| Crystal | System | Method | Remark | Isotropic N-14 hyperfine coupling constant of the atom with the largest spin density, charge state 0 [MHz] |
|---|---|---|---|---|
| V_O with added N near the a-HfO2/a-In2O3 interface | at a depth of 2.0 Å in amorphous HfO2 from interface 1 | HSE06 | one site in one model; this method missed its lab check | 23.6 |